Crystal  Space group  Case  Functional  Remark  Result
V-Cr compound V3Cr5  Cmmm  -  r2SCAN meta-GGA  -  DOS within ~0.2 eV of E_F 0.582 states/eV per atom
Ti3SeTe5  P3m1  cell parameters taken from Zr3SeTe5  HSE06+D3(BJ)  -  DOS within ~0.2 eV of E_F 0.210 states/eV per atom
Sc-Ir-Ga compound ScIr2Ga4  R-3m  -  optPBE-vdW  -  DOS within ~0.2 eV of E_F 0.517 states/eV per atom
Co-Nb compound CoNb6  I4/mmm  ε = +1.5% along [001], all other strain components zero  TASK  -  DOS within ~0.2 eV of E_F 1.015 states/eV per atom
Au-Ag-Sn compound AuAg2Sn2  Pmma  -  WC  -  DOS within ~0.2 eV of E_F 0.326 states/eV per atom
Ti-Ta-V compound Ti2Ta3V3  Immm  external pressure of 20 GPa  r2SCAN meta-GGA  -  DOS within ~0.2 eV of E_F 1.357 states/eV per atom
V-Pd compound VPd3  P6_3/mmc  under biaxial strain of +1.5% in the (0001) plane  HSE06 hybrid DFT  -  DOS within ~0.2 eV of E_F 0.520 states/eV per atom; degree of spin polarisation around E_F 55.59 %; largest on-site spin moment 2.097 Bohr magnetons
BaZnCd6  P4/mmm  +2% biaxial strain in the (110) plane  r2SCAN+SOC  -  DOS within ~0.2 eV of E_F 0.455 states/eV per atom
Mn-Ag-In compound Mn3Ag4In  I4/mmm  -  r2SCAN meta-GGA  not the ground state  DOS within ~0.2 eV of E_F 0.415 states/eV per atom; degree of spin polarisation around E_F -35.60 %; largest on-site spin moment 4.063 Bohr magnetons
Zr4C3O  R-3m  -  vdW-DF-C09  -  DOS within ~0.2 eV of E_F 0.337 states/eV per atom
Fe-Pt-Ag compound Fe4Pt3Ag2  C2/m  -  r2SCAN meta-GGA  -  DOS within ~0.2 eV of E_F 0.590 states/eV per atom; degree of spin polarisation around E_F -54.53 %; largest on-site spin moment 3.179 Bohr magnetons
Ca2MgAuN  P4/mmm  on the lattice of Ca2MgZnN  SOGGA  -  DOS within ~0.2 eV of E_F 0.537 states/eV per atom; shear modulus (VRH average) 34.86 GPa; polycrystalline Young's modulus (Hill) 87.47 GPa; elastic modulus C11 112.0 GPa; elastic modulus C12 21.84 GPa; elastic modulus C13 36.51 GPa
W-Ru-Al compound W4Ru3Al  Pmmm  -  DFT-LDA  -  DOS within ~0.2 eV of E_F 1.105 states/eV per atom
Ni3Co7  C2/m  on the lattice of Ni3Cu7  DFT (PBEsol)  -  DOS within ~0.2 eV of E_F 1.127 states/eV per atom; degree of spin polarisation around E_F -73.03 %; largest on-site spin moment 1.708 Bohr magnetons
ordered Ga0.75Al0.25P0.25Sb0.75  R3m  under biaxial strain of +1% in the (0001) plane  r2SCAN+D3(BJ)  -  DOS within ~0.2 eV of E_F 0.034 states/eV per atom
ZnTi2N MAX phase  -  under biaxial strain of -1% in the (0001) plane  r2SCAN meta-GGA  -  DOS within ~0.2 eV of E_F 0.539 states/eV per atom; E(ε) − E(0) 2.925 meV atom⁻¹; direction-averaged in-plane stress σ_ip (positive for tension) -3.133 GPa